When Ca3ZnIn3Ge2 in P-62m, No. 189 is calculated with r²SCAN, the imaginary part of the interband dielectric function at 0.5 eV is 10, the imaginary part of the interband dielectric function at 0.75 eV is 15, the imaginary part of the interband dielectric function at 1 eV is 29, the imaginary part of the interband dielectric function at 1.25 eV is 39, the imaginary part of the interband dielectric function at 1.5 eV is 33 and the imaginary part of the interband dielectric function at 2 eV is 33.
We ran r²SCAN on SmNiB4 in I4/mmm, No. 139 and found that its imaginary part of the interband dielectric function at 0.5 eV is 47, its imaginary part of the interband dielectric function at 0.75 eV is 38, its imaginary part of the interband dielectric function at 1 eV is 21, its imaginary part of the interband dielectric function at 1.25 eV is 23, its imaginary part of the interband dielectric function at 1.5 eV is 22 and its imaginary part of the interband dielectric function at 2 eV is 16.
When CuAuO2 in C2/m is calculated with r²SCAN, the imaginary part of the interband dielectric function at 0.5 eV is 40, the imaginary part of the interband dielectric function at 0.75 eV is 15, the imaginary part of the interband dielectric function at 1 eV is 11, the imaginary part of the interband dielectric function at 1.25 eV is 12, the imaginary part of the interband dielectric function at 1.5 eV is 13 and the imaginary part of the interband dielectric function at 2 eV is 8.0.
We ran r²SCAN on MgIrPdIn in F-43m and found that its imaginary part of the interband dielectric function at 0.5 eV is 54, its imaginary part of the interband dielectric function at 0.75 eV is 36, its imaginary part of the interband dielectric function at 1 eV is 25, its imaginary part of the interband dielectric function at 1.25 eV is 18, its imaginary part of the interband dielectric function at 1.5 eV is 15 and its imaginary part of the interband dielectric function at 2 eV is 13.